crystal & space group & method & density [g/cm³] & energy above competing phases [meV/atom] \\
\hline
GeTe3I2 & P-3m1 & optB86b-vdW & 5.62 & 49 \\